## amorphous SiO<sub>2</sub> surface with an OH density of 4.1 nm⁻², H2 adsorbed on a full inhibitor layer of (dimethylamino)dimethyl(octyl)silane (bound by SiMe2(nOct)(NMe2) + H* → SiC10H23* + C2H7N; 2.8 per nm²), cell footprint 1.45 nm²
r²SCAN+rVV10 results
remark: this method missed its lab check on layers' densities and losses; one patch of a glass that a learned potential made; the reference surface relaxed to a lower form; the slab has a lower form
molecular adsorption energy (negative if bound): -0.05 eV

## bare TiN(100), tricarbonyl(trimethylenemethane)ruthenium adsorbed on a full inhibitor layer of 1,3-dimethylimidazol-2-ylidene (bound by IMe → C5H7N2* + ½ H2; 3.4 per nm²), less one molecule per cell,, 1.78 nm² cell
optB88-vdW//r²SCAN+rVV10 results
remark: not checked against measurements
molecular adsorption energy (negative if bound): -0.89 eV

## clean (0001) facet of Ru, bis(acetylacetonato)dicarbonylruthenium adsorbed on a full inhibitor layer of bis(dimethylamino)dimethylsilane (bound by SiMe2(NMe2)2 → SiC6H17N2* + ½ H2; 1.9 per nm²), cell footprint 1.57 nm²
r²SCAN+rVV10 results
remark: not checked against measurements
molecular adsorption energy (negative if bound): -0.78 eV

## bare amorphous HfO2, tetrakis(tert-butoxo)hafnium adsorbed, 1.19 nm² cell
HSE06-D3(BJ)//r²SCAN+rVV10 results
remark: not checked against measurements; crowded by its periodic images; one patch of a glass that a learned potential made
molecular adsorption energy (negative if bound): -3.89 eV

## amorphous Al2O3 with 7.2 OH per nm², bis(2,4-dimethylpentadienyl)ruthenium adsorbed, 2.22 nm² cell
rev-vdW-DF2//r²SCAN+rVV10 results
remark: not checked against measurements; one patch of a glass that a learned potential made; the slab has a lower form
molecular adsorption energy (negative if bound): -1.01 eV

## native oxide of Co metal (wurtzite CoO(0001) model, 5.7 bridging OH groups per nm²), tetrakis(dimethylamido)hafnium adsorbed on a full inhibitor layer of ethanol (bound by EtOH + OH* → C2H5O* + H2O; 5.7 per nm²), less one molecule per cell,, cell footprint 1.40 nm²
HSE06-D3(BJ)//r²SCAN+rVV10 results
remark: not checked against measurements
molecular adsorption energy (negative if bound): -0.72 eV

## clean (111) facet of Cu, (tert-butylimido)tris(dimethylamido)tantalum adsorbed on a full inhibitor layer of aniline (bound by aniline → C6H6N* + ½ H2; 5.4 per nm²), cell footprint 1.48 nm²
rev-vdW-DF2//r²SCAN+rVV10 results
remark: not checked against measurements
molecular adsorption energy (negative if bound): -0.62 eV

## Cu2O(100) with 5.6 bridging OH per nm² (a model of copper's native oxide), carrying the product of CoCp(CO)2 → C7H4CoO2* + H* (by C-H scission), H2 adsorbed, cell footprint 1.43 nm²
optB88-vdW//r²SCAN+rVV10 results
remark: not checked against measurements; the precursor's own reaction is doubtful
molecular adsorption energy (negative if bound): -0.12 eV